Calculated properties

Fe2Mo3O12 (space group P-1), (001) surface
functional: r2SCAN+U+rVV10
surface energy γ: 0.53 J m⁻²

BeN₂W (space group P6₃mc), (101̄1) slab
functional: DFT (r2SCAN)
remark: may be polar
surface energy γ: 2.71 J m⁻²